First-principles data

r2SCAN on HSE06 geometries run on 3C-silicon carbide (space group F-43m), (H_i + B_C) complex, 3C polytype, charge +1, spin 1/2, about C2v symmetry, nucleus: Si with 3 C at 1.87 to 1.88 Å and 1 B at 2.01 Å, 2.01 Å from the atom with the most spin, mean of 2 alike (remark: probably depends on the cell's size) finished: Voronoi atomic spin population ρ = 0.035 electrons
HSE06 run on hafnia (HfO2) (space group Pca2_1), (O_i + O_i) complex, charge -1, spin 1/2, about C1 symmetry, nucleus: Hf with 7 O at 2.05 to 2.24 Å, 2.05 Å from the atom with the most spin (remark: this charge is never the stable one; the electron may be partly the host's own) finished: Voronoi atomic spin population ρ = -0.009 electrons, p-projected spin magnetization within the atom's PAW sphere = -0.001 electrons, d-orbital spin population in the atom's PAW sphere = -0.009 electrons